Computed values

crystal, symmetry, system, functional, remark, result
Rb4ZnCdPbSn, Cm, -, MACE-MPA-0 (machine-learned potential), -, "Hill-averaged shear modulus G_H 5.53 GPa; modulus of elasticity (Hill average) 14.07 GPa; highest Γ-point phonon frequency of the simulation cell 176.7 1/cm; energy of mixing ΔE_mix (reference states: Rb₄Zn₂PbSn and Rb₄Cd₂PbSn, both in space group Amm2) 1.849 meV/atom; Poisson's ratio (Voigt–Reuss–Hill average) 0.273; longitudinal acoustic velocity (polycrystalline average) 2.065 km s⁻¹"
Pt₉AgCu₂, P4/mmm, "neutral Vac_Pt (site 4 of 4), calculated in a cell of 48 atoms", DFT (r2SCAN), -, density of states N(E) averaged over approximately E_F ± 0.4 eV 0.806 states/eV per atom
xenotime HoPO₄, -, "(110) surface, 4.9 Å thick film", DFT (PBEsol), -, average distance from each atom to its closest neighbor 1.668 angstrom; extent of the slab's atomic coordinates along the surface normal 4.256 angstrom; minimum distance between any two atoms 1.533 angstrom
Fe₂CoPtNi₂, P4mm, -, DFT (PBEsol), -, lattice parameter a 2.570 angstrom; lattice constant c 10.56 angstrom; density ρ 11.50 g/cm3; average distance from each atom to its closest neighbor 2.497 angstrom; minimum distance between any two atoms 2.475 angstrom
Cd2Hg2Mg3Zn3Se10, Pm, -, hybrid DFT (HSE06), -, threshold energy for strong absorption (10 per micrometer) 3.049 eV; optical reflectance for 589 nm light 23.48 %; n at 589 nm 2.855; imaginary refractive index (589 nm) 0.250; n at 193 nm 2.548
BaYZn₂Ge₂, -, "(112̄0)-oriented film, slab thickness of about 8 Å, indexed in the ordered cell, Zn atoms nearest the surface replaced with Hg", DFT (r2SCAN), -, E_vac − E_F 3.91 eV
Tl₂MoO₄, C2, "Pb_Tl (6-fold site), 1 of 8 replaced", DFT-LDA, "doubtful: the moment doesn't fit the electron count, so bands are partly filled on this k-mesh", total spin magnetic moment of the cell 0.560 μ_B; largest local spin magnetic moment μ_spin 0.188 μ_B
SrCaAuZn, Amm2, "(010) surface, 8.6 Å thick film", DFT (PBEsol), -, γ_surf 0.69 J m-2
Hf₆Ga₂N, P3̄m1, -, PET-OMAD-S (machine-learned potential), -, elastic constant C44 44.56 GPa; highest Γ-point phonon frequency of the simulation cell 529.2 1/cm; Poisson's ratio (Voigt–Reuss–Hill average) 0.321; longitudinal acoustic velocity (polycrystalline average) 3.838 km s⁻¹; transverse wave speed c_T in a polycrystalline solid 1.970 km s⁻¹; Debye temperature Θ_D from the average sound velocity 251.8 K
SnGeSi4, P-3m1, "neutral Si-on-Sn antisite, 36-atom cell", DFT (r2SCAN), -, density of states N(E) averaged over approximately E_F ± 0.4 eV 0.069 states/eV per atom
InGaAsSb, P222₁, "(110) surface, 13.0 Å thick film", hybrid DFT (HSE06), -, computed band gap 1.12 eV
alpha-As₂Te₃, C2/m, "Fe_Te (site 3 of 3), 1 of 18 replaced", r2SCAN+rVV10, -, substitution energy 2.19 eV
InBPSb, P3m1, -, PBEsol+D3(BJ), -, volume per atom 20.7 Å³/atom
ReSTe, F4̄3m, "Cu_Re, 25% Cu substitution", N12, -, computed E_gap (HOMO-LUMO) 0.000 eV
SrMoNiP₂, I4̄m2, -, DFT (PBEsol), -, density of states N(E) averaged over approximately E_F ± 0.2 eV 0.451 states/eV per atom; Hill-averaged shear modulus G_H 45.48 GPa; modulus of elasticity (Hill average) 116.2 GPa; elastic constant C11 187.7 GPa; elastic constant C12 76.59 GPa; elastic constant C13 53.92 GPa
CdGeN₂, I4̄2d, "(110) surface, 3.5 Å thick film", hybrid DFT (HSE06), -, E_vac − E_CBM 3.66 eV
A15 Mo₃Ge, -, -, r2SCAN-L, -, density of states N(E) averaged over approximately E_F ± 0.4 eV 0.513 states/eV per atom
In₆AsSb₅, P4mm, "neutral Vac_Sb (site 1 of 5), 24-atom cell, μ_i = μ_i(pure element)", DFT-LDA, doubtful: it includes the strain energy of another functional's geometry, defect formation energy 0.75 eV
Ge₃C, Imm2, -, hybrid DFT (HSE06), doubtful: it includes the strain energy of another functional's geometry, formation enthalpy 0.71 eV/atom
Rh₃CuAl₄, Pmmm, "neutral Vac_Cu, 32-atom cell, μ_i = μ_i(pure element)", BEEF-vdW, -, defect formation energy 0.49 eV
Ca₂In₂S₅, P3̄m1, "two-dimensional crystal, 1 ML", r2SCAN+D3(BJ), -, E_vac − E_CBM 4.50 eV
Nb₅Si₃, I4/mcm, -, DFT (PBEsol), -, density of states N(E) averaged over approximately E_F ± 0.4 eV 0.428 states/eV per atom
GeSi₇, R3̄m, +0.8% biaxial strain in the (0001) plane ({111} of the parent cubic lattice), AM05, -, density of states N(E) averaged over approximately E_F ± 0.4 eV 0.483 states/eV per atom
BaSrBiAt, R3m, "(112̄0) surface, 10.0 Å thick film", rMS-RPBEl, -, computed band gap 1.03 eV
LaNiAl₄Ge₂, R3̄m, "(101̄0) surface, 4.7 Å thick film", hybrid DFT (HSE06), -, density of states N(E) averaged over approximately E_F ± 0.2 eV 0.372 states/eV per atom
HgZn₂SSe₂, Imm2, -, DFT (PBEsol), -, transverse wave speed c_T in a polycrystalline solid 1.947 km s⁻¹; Debye temperature Θ_D from the average sound velocity 228.0 K
Ca₃Mg₃In₂, P6̄2m, "neutral Mg_In, calculated in a cell of 24 atoms", DFT-LDA, -, density of states N(E) averaged over approximately E_F ± 0.4 eV 0.671 states/eV per atom
AgSnBi, R3̄m, "(101̄1) surface, 11.5 Å thick film", PBEsol+D3(BJ), -, computed band gap 0.00 eV
6H-ZnS, -, "As_Zn (site 2 of 3), 1 of 24 replaced", MS-PBEl, doubtful: it includes the strain energy of another functional's geometry, substitution energy 3.84 eV
RuCo2Ni3Al6, Pmm2, -, PBEsol+SOC, -, density of states N(E) averaged over approximately E_F ± 0.4 eV 0.444 states/eV per atom; largest local spin magnetic moment μ_spin 0.435 μ_B; largest single-atom μ_orb (magnitude) 0.020 μ_B
Fe₃Ga₂Ge₄, Cmcm, -, DFT (PBEsol), -, net magnetization 0.03 Bohr magnetons per atom
Ga₂SSe₂, Cm, "(010) surface, 11.3 Å thick film", hybrid DFT (HSE06), -, γ_surf 0.26 J m-2